With BEEF-vdW on rev-vdW-DF2 geometries, we obtain for an ordered monolayer of the thiol C12H26S (R-SH → RS* + ½ H2, R = dodecyl) on unmodified titanium (0001) (5.39 molecules/nm², 2 per cell) (remark: not checked against measurements; r2SCAN+rVV10's magnetism here may be an artefact) a substrate workfunction (WF) before SAM deposition of 4.53 eV.